Computed values

Boltzmann equation in PET-MAD, on a structure that the potential relaxed and DFT didn't gives trigonal NaYMg2S4 (space group P-3m1) (temperature: 300) a direction-averaged lattice thermal conductivity at 300 K from the phonon BTE with a machine-learning interatomic potential of 7.32 W/(m·K), a largest principal value of the lattice thermal conductivity tensor at 300 K (machine learning interatomic potential, phonon BTE) of 9.63 W/(m·K), a κL along the lowest-κ direction at 300 K (MLIP, BTE) of 2.70 W/(m·K), a ratio of κL along the most conductive direction to that along the least conductive at 300 K (Boltzmann transport, ML interatomic potential) of 3.57, an orientation-averaged phonon thermal conductivity at 300 K excluding phonon-isotope scattering (BTE with MLIP force constants) of 7.46 W/(m·K) and an average fractional linewidth Γ/ω at T = 300 K from the phonon BTE with an ML potential of 1.40 %.
Boltzmann equation in PET-MAD, on a structure that the potential relaxed and DFT didn't predicts that hexagonal MgCdMo3O8 (space group P63mc) (temperature: 300) has a direction-averaged lattice thermal conductivity at 300 K from the phonon BTE with a machine-learning interatomic potential of 6.76 W/(m·K), a largest principal value of the lattice thermal conductivity tensor at 300 K (machine learning interatomic potential, phonon BTE) of 8.25 W/(m·K), a κL along the lowest-κ direction at 300 K (MLIP, BTE) of 3.78 W/(m·K), a ratio of κL along the most conductive direction to that along the least conductive at 300 K (Boltzmann transport, ML interatomic potential) of 2.18, an orientation-averaged phonon thermal conductivity at 300 K excluding phonon-isotope scattering (BTE with MLIP force constants) of 6.97 W/(m·K) and an average fractional linewidth Γ/ω at T = 300 K from the phonon BTE with an ML potential of 1.40 %.
Boltzmann equation in PET-MAD, on a structure that the potential relaxed and DFT didn't predicts that CaHf6TiCo6PtSb7As (space group R3m) (temperature: 300) has a direction-averaged lattice thermal conductivity at 300 K from the phonon BTE with a machine-learning interatomic potential of 4.97 W/(m·K), a largest principal value of the lattice thermal conductivity tensor at 300 K (machine learning interatomic potential, phonon BTE) of 6.42 W/(m·K), a κL along the lowest-κ direction at 300 K (MLIP, BTE) of 2.06 W/(m·K), a ratio of κL along the most conductive direction to that along the least conductive at 300 K (Boltzmann transport, ML interatomic potential) of 3.12, an orientation-averaged phonon thermal conductivity at 300 K excluding phonon-isotope scattering (BTE with MLIP force constants) of 5.00 W/(m·K) and an average fractional linewidth Γ/ω at T = 300 K from the phonon BTE with an ML potential of 0.63 %.
Boltzmann equation in PET-MAD, on a structure that the potential relaxed and DFT didn't gives ScAsO4 (space group I41/amd) (temperature: 300) a direction-averaged lattice thermal conductivity at 300 K from the phonon BTE with a machine-learning interatomic potential of 10.53 W/(m·K), a largest principal value of the lattice thermal conductivity tensor at 300 K (machine learning interatomic potential, phonon BTE) of 13.19 W/(m·K), a κL along the lowest-κ direction at 300 K (MLIP, BTE) of 9.20 W/(m·K), a ratio of κL along the most conductive direction to that along the least conductive at 300 K (Boltzmann transport, ML interatomic potential) of 1.43, an orientation-averaged phonon thermal conductivity at 300 K excluding phonon-isotope scattering (BTE with MLIP force constants) of 10.55 W/(m·K) and an average fractional linewidth Γ/ω at T = 300 K from the phonon BTE with an ML potential of 1.57 %.
Boltzmann equation in PET-OMat, on a structure that the potential relaxed and DFT didn't gives rhombohedral Hg3UO6 (space group R-3) (temperature: 300) a direction-averaged lattice thermal conductivity at 300 K from the phonon BTE with a machine-learning interatomic potential of 0.93 W/(m·K), a largest principal value of the lattice thermal conductivity tensor at 300 K (machine learning interatomic potential, phonon BTE) of 1.07 W/(m·K), a κL along the lowest-κ direction at 300 K (MLIP, BTE) of 0.64 W/(m·K), a ratio of κL along the most conductive direction to that along the least conductive at 300 K (Boltzmann transport, ML interatomic potential) of 1.67, an orientation-averaged phonon thermal conductivity at 300 K excluding phonon-isotope scattering (BTE with MLIP force constants) of 0.93 W/(m·K) and an average fractional linewidth Γ/ω at T = 300 K from the phonon BTE with an ML potential of 4.08 %.
Boltzmann equation in PET-OMat, on a structure that the potential relaxed and DFT didn't gives monoclinic Bi2MnO4 (space group P21/c) (temperature: 300) a direction-averaged lattice thermal conductivity at 300 K from the phonon BTE with a machine-learning interatomic potential of 1.11 W/(m·K), a largest principal value of the lattice thermal conductivity tensor at 300 K (machine learning interatomic potential, phonon BTE) of 1.60 W/(m·K), a κL along the lowest-κ direction at 300 K (MLIP, BTE) of 0.85 W/(m·K), a ratio of κL along the most conductive direction to that along the least conductive at 300 K (Boltzmann transport, ML interatomic potential) of 1.89, an orientation-averaged phonon thermal conductivity at 300 K excluding phonon-isotope scattering (BTE with MLIP force constants) of 1.11 W/(m·K) and an average fractional linewidth Γ/ω at T = 300 K from the phonon BTE with an ML potential of 5.10 %.
Boltzmann equation in PET-OMat, on a structure that the potential relaxed and DFT didn't gives orthorhombic Cu3Pd2PtO6 (space group Pmmm) (temperature: 300) a direction-averaged lattice thermal conductivity at 300 K from the phonon BTE with a machine-learning interatomic potential of 27.25 W/(m·K), a largest principal value of the lattice thermal conductivity tensor at 300 K (machine learning interatomic potential, phonon BTE) of 35.58 W/(m·K), a κL along the lowest-κ direction at 300 K (MLIP, BTE) of 22.05 W/(m·K), a ratio of κL along the most conductive direction to that along the least conductive at 300 K (Boltzmann transport, ML interatomic potential) of 1.61, an orientation-averaged phonon thermal conductivity at 300 K excluding phonon-isotope scattering (BTE with MLIP force constants) of 28.52 W/(m·K) and an average fractional linewidth Γ/ω at T = 300 K from the phonon BTE with an ML potential of 0.93 %.
Boltzmann equation in PET-MAD, on a structure that the potential relaxed and DFT didn't gives orthorhombic Al2SnO4 (space group Ama2) (temperature: 300) a direction-averaged lattice thermal conductivity at 300 K from the phonon BTE with a machine-learning interatomic potential of 4.99 W/(m·K), a largest principal value of the lattice thermal conductivity tensor at 300 K (machine learning interatomic potential, phonon BTE) of 5.37 W/(m·K), a κL along the lowest-κ direction at 300 K (MLIP, BTE) of 4.40 W/(m·K), a ratio of κL along the most conductive direction to that along the least conductive at 300 K (Boltzmann transport, ML interatomic potential) of 1.22, an orientation-averaged phonon thermal conductivity at 300 K excluding phonon-isotope scattering (BTE with MLIP force constants) of 5.03 W/(m·K) and an average fractional linewidth Γ/ω at T = 300 K from the phonon BTE with an ML potential of 1.59 %.
Experimentally, ZnO (wurtzite, P63mc) has a thermal conductivity of 0.54 W/(cm K), or 54 W/(m K) (300 K). Boltzmann equation in PET-MAD, on a structure that the potential relaxed and DFT didn't gives hexagonal ZnO (space group P63mc) (temperature: 300) a direction-averaged lattice thermal conductivity at 300 K from the phonon BTE with a machine-learning interatomic potential of 41.36 W/(m·K), a largest principal value of the lattice thermal conductivity tensor at 300 K (machine learning interatomic potential, phonon BTE) of 42.81 W/(m·K), a κL along the lowest-κ direction at 300 K (MLIP, BTE) of 38.45 W/(m·K), a ratio of κL along the most conductive direction to that along the least conductive at 300 K (Boltzmann transport, ML interatomic potential) of 1.11, an orientation-averaged phonon thermal conductivity at 300 K excluding phonon-isotope scattering (BTE with MLIP force constants) of 46.46 W/(m·K) and an average fractional linewidth Γ/ω at T = 300 K from the phonon BTE with an ML potential of 0.67 %.
Boltzmann equation in PET-OMat, on a structure that the potential relaxed and DFT didn't gives orthorhombic PbMnBO4 (space group Pnma) (temperature: 300) a direction-averaged lattice thermal conductivity at 300 K from the phonon BTE with a machine-learning interatomic potential of 2.47 W/(m·K), a largest principal value of the lattice thermal conductivity tensor at 300 K (machine learning interatomic potential, phonon BTE) of 2.79 W/(m·K), a κL along the lowest-κ direction at 300 K (MLIP, BTE) of 1.89 W/(m·K), a ratio of κL along the most conductive direction to that along the least conductive at 300 K (Boltzmann transport, ML interatomic potential) of 1.48, an orientation-averaged phonon thermal conductivity at 300 K excluding phonon-isotope scattering (BTE with MLIP force constants) of 2.52 W/(m·K) and an average fractional linewidth Γ/ω at T = 300 K from the phonon BTE with an ML potential of 2.53 %.
Boltzmann equation in PET-MAD, on a structure that the potential relaxed and DFT didn't gives rhombohedral SrThAs2 (space group R-3m) (temperature: 300, grain: 50) a direction-averaged lattice thermal conductivity at 300 K from the phonon BTE with a machine-learning interatomic potential of 4.76 W/(m·K), a largest principal value of the lattice thermal conductivity tensor at 300 K (machine learning interatomic potential, phonon BTE) of 5.60 W/(m·K), a κL along the lowest-κ direction at 300 K (MLIP, BTE) of 3.07 W/(m·K), a ratio of κL along the most conductive direction to that along the least conductive at 300 K (Boltzmann transport, ML interatomic potential) of 1.82, an orientation-averaged phonon thermal conductivity at 300 K excluding phonon-isotope scattering (BTE with MLIP force constants) of 4.78 W/(m·K) and an average fractional linewidth Γ/ω at T = 300 K from the phonon BTE with an ML potential of 0.73 %.
Boltzmann equation in PET-OMat, on a structure that the potential relaxed and DFT didn't gives BaLaTaVO6 (space group Pc) (temperature: 300) a direction-averaged lattice thermal conductivity at 300 K from the phonon BTE with a machine-learning interatomic potential of 2.15 W/(m·K), a largest principal value of the lattice thermal conductivity tensor at 300 K (machine learning interatomic potential, phonon BTE) of 2.27 W/(m·K), a κL along the lowest-κ direction at 300 K (MLIP, BTE) of 1.99 W/(m·K), a ratio of κL along the most conductive direction to that along the least conductive at 300 K (Boltzmann transport, ML interatomic potential) of 1.14, an orientation-averaged phonon thermal conductivity at 300 K excluding phonon-isotope scattering (BTE with MLIP force constants) of 2.15 W/(m·K) and an average fractional linewidth Γ/ω at T = 300 K from the phonon BTE with an ML potential of 3.62 %.
Boltzmann equation in PET-MAD, on a structure that the potential relaxed and DFT didn't predicts that monoclinic TaON (space group P21/c) (temperature: 300) has a direction-averaged lattice thermal conductivity at 300 K from the phonon BTE with a machine-learning interatomic potential of 21.11 W/(m·K), a largest principal value of the lattice thermal conductivity tensor at 300 K (machine learning interatomic potential, phonon BTE) of 22.10 W/(m·K), a κL along the lowest-κ direction at 300 K (MLIP, BTE) of 19.82 W/(m·K), a ratio of κL along the most conductive direction to that along the least conductive at 300 K (Boltzmann transport, ML interatomic potential) of 1.11, an orientation-averaged phonon thermal conductivity at 300 K excluding phonon-isotope scattering (BTE with MLIP force constants) of 21.12 W/(m·K) and an average fractional linewidth Γ/ω at T = 300 K from the phonon BTE with an ML potential of 0.95 %.
Boltzmann equation in PET-MAD, on a structure that the potential relaxed and DFT didn't gives orthorhombic OsAs2 (space group Pnnm) (temperature: 300) a direction-averaged lattice thermal conductivity at 300 K from the phonon BTE with a machine-learning interatomic potential of 30.99 W/(m·K), a largest principal value of the lattice thermal conductivity tensor at 300 K (machine learning interatomic potential, phonon BTE) of 33.36 W/(m·K), a κL along the lowest-κ direction at 300 K (MLIP, BTE) of 27.23 W/(m·K), a ratio of κL along the most conductive direction to that along the least conductive at 300 K (Boltzmann transport, ML interatomic potential) of 1.23, an orientation-averaged phonon thermal conductivity at 300 K excluding phonon-isotope scattering (BTE with MLIP force constants) of 31.57 W/(m·K) and an average fractional linewidth Γ/ω at T = 300 K from the phonon BTE with an ML potential of 0.32 %.
Boltzmann equation in PET-OMat, on a structure that the potential relaxed and DFT didn't gives NiSiO3 (space group R-3) (temperature: 300, grain: 20) a direction-averaged lattice thermal conductivity at 300 K from the phonon BTE with a machine-learning interatomic potential of 19.00 W/(m·K), a largest principal value of the lattice thermal conductivity tensor at 300 K (machine learning interatomic potential, phonon BTE) of 19.59 W/(m·K), a κL along the lowest-κ direction at 300 K (MLIP, BTE) of 17.83 W/(m·K), a ratio of κL along the most conductive direction to that along the least conductive at 300 K (Boltzmann transport, ML interatomic potential) of 1.10, an orientation-averaged phonon thermal conductivity at 300 K excluding phonon-isotope scattering (BTE with MLIP force constants) of 19.42 W/(m·K) and an average fractional linewidth Γ/ω at T = 300 K from the phonon BTE with an ML potential of 1.06 %.
Boltzmann equation in PET-MAD, on a structure that the potential relaxed and DFT didn't predicts that SrPtO3 (space group Cmcm) (temperature: 300) has a direction-averaged lattice thermal conductivity at 300 K from the phonon BTE with a machine-learning interatomic potential of 28.82 W/(m·K), a largest principal value of the lattice thermal conductivity tensor at 300 K (machine learning interatomic potential, phonon BTE) of 47.43 W/(m·K), a κL along the lowest-κ direction at 300 K (MLIP, BTE) of 14.10 W/(m·K), a ratio of κL along the most conductive direction to that along the least conductive at 300 K (Boltzmann transport, ML interatomic potential) of 3.36, an orientation-averaged phonon thermal conductivity at 300 K excluding phonon-isotope scattering (BTE with MLIP force constants) of 29.22 W/(m·K) and an average fractional linewidth Γ/ω at T = 300 K from the phonon BTE with an ML potential of 0.83 %.
Boltzmann equation in PET-MAD, on a structure that the potential relaxed and DFT didn't gives tetragonal AgZnSbSe4 (space group I-4) (temperature: 300) a direction-averaged lattice thermal conductivity at 300 K from the phonon BTE with a machine-learning interatomic potential of 1.39 W/(m·K), a largest principal value of the lattice thermal conductivity tensor at 300 K (machine learning interatomic potential, phonon BTE) of 1.55 W/(m·K), a κL along the lowest-κ direction at 300 K (MLIP, BTE) of 1.31 W/(m·K), a ratio of κL along the most conductive direction to that along the least conductive at 300 K (Boltzmann transport, ML interatomic potential) of 1.18, an orientation-averaged phonon thermal conductivity at 300 K excluding phonon-isotope scattering (BTE with MLIP force constants) of 1.40 W/(m·K) and an average fractional linewidth Γ/ω at T = 300 K from the phonon BTE with an ML potential of 3.13 %.
Boltzmann equation in PET-MAD, on a structure that the potential relaxed and DFT didn't predicts that PdO (space group P42/mmc) (temperature: 300) has a direction-averaged lattice thermal conductivity at 300 K from the phonon BTE with a machine-learning interatomic potential of 72.51 W/(m·K), a largest principal value of the lattice thermal conductivity tensor at 300 K (machine learning interatomic potential, phonon BTE) of 79.39 W/(m·K), a κL along the lowest-κ direction at 300 K (MLIP, BTE) of 69.08 W/(m·K), a ratio of κL along the most conductive direction to that along the least conductive at 300 K (Boltzmann transport, ML interatomic potential) of 1.15, an orientation-averaged phonon thermal conductivity at 300 K excluding phonon-isotope scattering (BTE with MLIP force constants) of 85.17 W/(m·K) and an average fractional linewidth Γ/ω at T = 300 K from the phonon BTE with an ML potential of 0.36 %.
Boltzmann equation in PET-MAD, on a structure that the potential relaxed and DFT didn't predicts that CsYO2 (space group P63/mmc) (temperature: 300) has a direction-averaged lattice thermal conductivity at 300 K from the phonon BTE with a machine-learning interatomic potential of 7.94 W/(m·K), a largest principal value of the lattice thermal conductivity tensor at 300 K (machine learning interatomic potential, phonon BTE) of 9.36 W/(m·K), a κL along the lowest-κ direction at 300 K (MLIP, BTE) of 5.08 W/(m·K), a ratio of κL along the most conductive direction to that along the least conductive at 300 K (Boltzmann transport, ML interatomic potential) of 1.84, an orientation-averaged phonon thermal conductivity at 300 K excluding phonon-isotope scattering (BTE with MLIP force constants) of 7.94 W/(m·K) and an average fractional linewidth Γ/ω at T = 300 K from the phonon BTE with an ML potential of 2.33 %.
Boltzmann equation in PET-MAD, on a structure that the potential relaxed and DFT didn't predicts that monoclinic Cs3KPd2C4 (space group Cm) (temperature: 300) has a direction-averaged lattice thermal conductivity at 300 K from the phonon BTE with a machine-learning interatomic potential of 1.99 W/(m·K), a largest principal value of the lattice thermal conductivity tensor at 300 K (machine learning interatomic potential, phonon BTE) of 4.92 W/(m·K), a κL along the lowest-κ direction at 300 K (MLIP, BTE) of 0.52 W/(m·K), a ratio of κL along the most conductive direction to that along the least conductive at 300 K (Boltzmann transport, ML interatomic potential) of 9.56, an orientation-averaged phonon thermal conductivity at 300 K excluding phonon-isotope scattering (BTE with MLIP force constants) of 2.17 W/(m·K) and an average fractional linewidth Γ/ω at T = 300 K from the phonon BTE with an ML potential of 6.02 %.
Boltzmann equation in PET-OMat, on a structure that the potential relaxed and DFT didn't predicts that KBa3Ce3PaAs8 (space group R-3m) (temperature: 300) has a direction-averaged lattice thermal conductivity at 300 K from the phonon BTE with a machine-learning interatomic potential of 3.47 W/(m·K), a largest principal value of the lattice thermal conductivity tensor at 300 K (machine learning interatomic potential, phonon BTE) of 4.13 W/(m·K), a κL along the lowest-κ direction at 300 K (MLIP, BTE) of 3.15 W/(m·K), a ratio of κL along the most conductive direction to that along the least conductive at 300 K (Boltzmann transport, ML interatomic potential) of 1.31, an orientation-averaged phonon thermal conductivity at 300 K excluding phonon-isotope scattering (BTE with MLIP force constants) of 3.49 W/(m·K) and an average fractional linewidth Γ/ω at T = 300 K from the phonon BTE with an ML potential of 0.85 %.
Boltzmann equation in PET-MAD, on a structure that the potential relaxed and DFT didn't predicts that KSrBi (space group P63/mmc) (temperature: 300) has a direction-averaged lattice thermal conductivity at 300 K from the phonon BTE with a machine-learning interatomic potential of 1.87 W/(m·K), a largest principal value of the lattice thermal conductivity tensor at 300 K (machine learning interatomic potential, phonon BTE) of 2.12 W/(m·K), a κL along the lowest-κ direction at 300 K (MLIP, BTE) of 1.75 W/(m·K), a ratio of κL along the most conductive direction to that along the least conductive at 300 K (Boltzmann transport, ML interatomic potential) of 1.21, an orientation-averaged phonon thermal conductivity at 300 K excluding phonon-isotope scattering (BTE with MLIP force constants) of 1.88 W/(m·K) and an average fractional linewidth Γ/ω at T = 300 K from the phonon BTE with an ML potential of 1.93 %.
Boltzmann equation in PET-MAD, on a structure that the potential relaxed and DFT didn't predicts that orthorhombic RbCuO (space group Pnma) (temperature: 300) has a direction-averaged lattice thermal conductivity at 300 K from the phonon BTE with a machine-learning interatomic potential of 1.47 W/(m·K), a largest principal value of the lattice thermal conductivity tensor at 300 K (machine learning interatomic potential, phonon BTE) of 2.77 W/(m·K), a κL along the lowest-κ direction at 300 K (MLIP, BTE) of 0.80 W/(m·K), a ratio of κL along the most conductive direction to that along the least conductive at 300 K (Boltzmann transport, ML interatomic potential) of 3.45, an orientation-averaged phonon thermal conductivity at 300 K excluding phonon-isotope scattering (BTE with MLIP force constants) of 1.48 W/(m·K) and an average fractional linewidth Γ/ω at T = 300 K from the phonon BTE with an ML potential of 5.87 %.
Boltzmann equation in PET-MAD, on a structure that the potential relaxed and DFT didn't gives tetragonal NaYF4 (space group I41/amd) (temperature: 300) a direction-averaged lattice thermal conductivity at 300 K from the phonon BTE with a machine-learning interatomic potential of 3.24 W/(m·K), a largest principal value of the lattice thermal conductivity tensor at 300 K (machine learning interatomic potential, phonon BTE) of 3.26 W/(m·K), a κL along the lowest-κ direction at 300 K (MLIP, BTE) of 3.19 W/(m·K), a ratio of κL along the most conductive direction to that along the least conductive at 300 K (Boltzmann transport, ML interatomic potential) of 1.02, an orientation-averaged phonon thermal conductivity at 300 K excluding phonon-isotope scattering (BTE with MLIP force constants) of 3.24 W/(m·K) and an average fractional linewidth Γ/ω at T = 300 K from the phonon BTE with an ML potential of 4.98 %.
Boltzmann equation in PET-MAD, on a structure that the potential relaxed and DFT didn't predicts that chalcopyrite CuBSe2 (temperature: 300) has a direction-averaged lattice thermal conductivity at 300 K from the phonon BTE with a machine-learning interatomic potential of 6.46 W/(m·K), a largest principal value of the lattice thermal conductivity tensor at 300 K (machine learning interatomic potential, phonon BTE) of 6.98 W/(m·K), a κL along the lowest-κ direction at 300 K (MLIP, BTE) of 6.21 W/(m·K), a ratio of κL along the most conductive direction to that along the least conductive at 300 K (Boltzmann transport, ML interatomic potential) of 1.12, an orientation-averaged phonon thermal conductivity at 300 K excluding phonon-isotope scattering (BTE with MLIP force constants) of 6.67 W/(m·K) and an average fractional linewidth Γ/ω at T = 300 K from the phonon BTE with an ML potential of 1.46 %.
Boltzmann equation in PET-MAD, on a structure that the potential relaxed and DFT didn't predicts that rhombohedral NaZn2ScO4 (space group R-3m) (temperature: 300) has a direction-averaged lattice thermal conductivity at 300 K from the phonon BTE with a machine-learning interatomic potential of 12.59 W/(m·K), a largest principal value of the lattice thermal conductivity tensor at 300 K (machine learning interatomic potential, phonon BTE) of 17.02 W/(m·K), a κL along the lowest-κ direction at 300 K (MLIP, BTE) of 3.72 W/(m·K), a ratio of κL along the most conductive direction to that along the least conductive at 300 K (Boltzmann transport, ML interatomic potential) of 4.58, an orientation-averaged phonon thermal conductivity at 300 K excluding phonon-isotope scattering (BTE with MLIP force constants) of 12.92 W/(m·K) and an average fractional linewidth Γ/ω at T = 300 K from the phonon BTE with an ML potential of 1.94 %.
Boltzmann equation in PET-MAD, on a structure that the potential relaxed and DFT didn't predicts that CaGeO3 (space group Pnma) (temperature: 300, grain: 20) has a direction-averaged lattice thermal conductivity at 300 K from the phonon BTE with a machine-learning interatomic potential of 8.68 W/(m·K), a largest principal value of the lattice thermal conductivity tensor at 300 K (machine learning interatomic potential, phonon BTE) of 9.37 W/(m·K), a κL along the lowest-κ direction at 300 K (MLIP, BTE) of 7.99 W/(m·K), a ratio of κL along the most conductive direction to that along the least conductive at 300 K (Boltzmann transport, ML interatomic potential) of 1.17, an orientation-averaged phonon thermal conductivity at 300 K excluding phonon-isotope scattering (BTE with MLIP force constants) of 8.78 W/(m·K) and an average fractional linewidth Γ/ω at T = 300 K from the phonon BTE with an ML potential of 2.04 %.
Boltzmann equation in PET-MAD, on a structure that the potential relaxed and DFT didn't gives trigonal LiIn2PTe2 (space group P3m1) (temperature: 300) a direction-averaged lattice thermal conductivity at 300 K from the phonon BTE with a machine-learning interatomic potential of 4.86 W/(m·K), a largest principal value of the lattice thermal conductivity tensor at 300 K (machine learning interatomic potential, phonon BTE) of 6.30 W/(m·K), a κL along the lowest-κ direction at 300 K (MLIP, BTE) of 1.99 W/(m·K), a ratio of κL along the most conductive direction to that along the least conductive at 300 K (Boltzmann transport, ML interatomic potential) of 3.17, an orientation-averaged phonon thermal conductivity at 300 K excluding phonon-isotope scattering (BTE with MLIP force constants) of 4.94 W/(m·K) and a relative coherence contribution to the lattice thermal conductivity at 300 K (BTE, machine-learned potential) of 0.90 %.
Boltzmann equation in PET-MAD, on a structure that the potential relaxed and DFT didn't gives hexagonal NaVW2S6 (space group P63/mcm) (temperature: 300) a direction-averaged lattice thermal conductivity at 300 K from the phonon BTE with a machine-learning interatomic potential of 8.63 W/(m·K), a largest principal value of the lattice thermal conductivity tensor at 300 K (machine learning interatomic potential, phonon BTE) of 12.63 W/(m·K), a κL along the lowest-κ direction at 300 K (MLIP, BTE) of 0.63 W/(m·K), a ratio of κL along the most conductive direction to that along the least conductive at 300 K (Boltzmann transport, ML interatomic potential) of 20.20, an orientation-averaged phonon thermal conductivity at 300 K excluding phonon-isotope scattering (BTE with MLIP force constants) of 8.81 W/(m·K) and an average fractional linewidth Γ/ω at T = 300 K from the phonon BTE with an ML potential of 0.84 %.
Boltzmann equation in PET-MAD, on a structure that the potential relaxed and DFT didn't gives tetragonal Mg2Zn7V6O24 (space group I-4) (temperature: 300) a direction-averaged lattice thermal conductivity at 300 K from the phonon BTE with a machine-learning interatomic potential of 1.56 W/(m·K), a largest principal value of the lattice thermal conductivity tensor at 300 K (machine learning interatomic potential, phonon BTE) of 1.77 W/(m·K), a κL along the lowest-κ direction at 300 K (MLIP, BTE) of 1.16 W/(m·K), a ratio of κL along the most conductive direction to that along the least conductive at 300 K (Boltzmann transport, ML interatomic potential) of 1.53, an orientation-averaged phonon thermal conductivity at 300 K excluding phonon-isotope scattering (BTE with MLIP force constants) of 1.57 W/(m·K) and an average fractional linewidth Γ/ω at T = 300 K from the phonon BTE with an ML potential of 4.62 %.
Boltzmann equation in PET-OMat, on a structure that the potential relaxed and DFT didn't predicts that rhombohedral NiMnF6 (space group R-3) (temperature: 300) has a direction-averaged lattice thermal conductivity at 300 K from the phonon BTE with a machine-learning interatomic potential of 6.48 W/(m·K), a largest principal value of the lattice thermal conductivity tensor at 300 K (machine learning interatomic potential, phonon BTE) of 8.24 W/(m·K), a κL along the lowest-κ direction at 300 K (MLIP, BTE) of 5.60 W/(m·K), a ratio of κL along the most conductive direction to that along the least conductive at 300 K (Boltzmann transport, ML interatomic potential) of 1.47, an orientation-averaged phonon thermal conductivity at 300 K excluding phonon-isotope scattering (BTE with MLIP force constants) of 6.49 W/(m·K) and an average fractional linewidth Γ/ω at T = 300 K from the phonon BTE with an ML potential of 2.40 %.
In experiments on CaO (rock salt, Fm-3m), the thermal conductivity is 29 W/(m K) (293 K). Boltzmann equation in PET-MAD, on a structure that the potential relaxed and DFT didn't gives CaO (space group Fm-3m) (temperature: 300) a direction-averaged lattice thermal conductivity at 300 K from the phonon BTE with a machine-learning interatomic potential of 25.96 W/(m·K), a largest principal value of the lattice thermal conductivity tensor at 300 K (machine learning interatomic potential, phonon BTE) of 25.96 W/(m·K), a κL along the lowest-κ direction at 300 K (MLIP, BTE) of 25.96 W/(m·K), a ratio of κL along the most conductive direction to that along the least conductive at 300 K (Boltzmann transport, ML interatomic potential) of 1.00, an orientation-averaged phonon thermal conductivity at 300 K excluding phonon-isotope scattering (BTE with MLIP force constants) of 27.02 W/(m·K) and an average fractional linewidth Γ/ω at T = 300 K from the phonon BTE with an ML potential of 1.71 %.